Q: What does r²SCAN give for Pd3InSn2 (Cmcm, #63)?
A: The interband contribution to ε2 at 3 eV is 9.0 and the interband contribution to ε2 at 5 eV is 5.9.

Q: What does r²SCAN give for NaCuMgSe2 (P2/c, #13)?
A: The me* is 0.36 mₑ.

Task: estimate the r2SCAN+rVV10 result for LiRa2AlS4 (P21/m, #11).
Answer: Vzz at the Li nucleus -0.086 ×10²¹ V/m², EFG asymmetry parameter η at the Li site 0.34, unsigned quadrupole coupling constant (QCC) of Li 0.083 MHz, highest ν_NQR(Li) 0.042 MHz, Vzz at the Al nucleus 0.33 ×10²¹ V/m² and EFG asymmetry parameter η at the Al site 0.87

Q: What does r2SCAN+U give for Zn3Fe2(SeO3)6 (P21/c, #14)?
A: The bulk modulus K is 54 GPa.

Q: What does r²SCAN give for Y5Rh4Pd (P4/mmm)?
A: The Bader volume averaged over Y sites is 14.7 Å³, the Bader volume averaged over Rh sites is 25.7 Å³ and the Bader volume averaged over Pd sites is 26.0 Å³.

Q: What does HSE06 give for KNa2Tl3F6 (C2/m, #12)?
A: The computed electronic band gap is 3.68 eV.

Task: estimate the r²SCAN result for Mg2Co3Ga5 (C2/c, #15).
Answer: volume per atom 14.5 Å^3/atom

Task: estimate the r²SCAN result for ZrTiNi (P4/nmm, #129).
Answer: avg. Bader charge (Zr) 1.19 e, avg. Bader charge (Ti) 1.14 e and avg. Bader charge (Ni) -2.33 e